compound, space group, case, method, average DOS within approximately ±0.4 eV of the Fermi level [states/eV per atom]
YSc6N7, R-3m, "O atom occupying a N lattice site (O_N) (site 4 of 4), 14.3% O", r2SCAN, 0.137
Ti4AlSi3, I4/mmm, "As substituting for Si (next to 4 Si and 8 Ti), 8.33% As", revPBE, 0.643
NbSiC2, R3m, "neutral Si-on-C antisite defect (Si_C) (next to 3 Nb and 1 Si), 28-atom cell", r2SCAN, 0.353
PtPBr, P3m1, "neutral P vacancy defect (Vac_P), 27-atom cell", optB88-vdW, 0.350
ZrSnSe4, C2/m, -, PBE+D3(BJ), 0.265
WZrS3Se, P3m1, "neutral W vacancy defect (Vac_W), 24-atom cell", r2SCAN+D3(BJ), 0.432
CdSn5O6, Pm, "N substituting for O (site 3 of 6), 16.7% N", LDA (VWN), 0.177
ordered In0.5Ga0.5Sb, Cm, -, PBE, 0.059